Computed values

* ordered Ge0.5Si0.5O2 in P21/c, (001) surface, 9.4 Å thin film: HSEsol electron affinity 4.04 eV
* wurtzite InN in P63mc, (11-20) surface, 8.8 Å thin film: DFT-PBEsol electron affinity 5.00 eV; vs observed: InN (P63mc): electron affinity = 5.8 eV (approximate)